DFT results

wurtzite gallium nitride, Si_{Ga}-Fe_{Ga} associate, charge +1, spin 5/2, about C1 symmetry, nucleus: Ga with 4 N at 1.95 Å, 3.2 Å from the atom with the most spin; r2SCAN on HSE06 geometries; quadrupole coupling eQVzz/h of ⁶⁹Ga -2.06 MHz; net spin on the atom (in its Voronoi cell) 0.011 electrons